DFT results

HfZrSiO6 in P1 / GGA-PBEsol / highest zone-centre vibration of the computed cell 1035 cm⁻¹
In2PN in P-4m2 / GGA-PBE / highest zone-centre vibration of the computed cell 430.9 cm⁻¹ / energy of mixing from InP and InN in the F-43m structure 142.0 meV/atom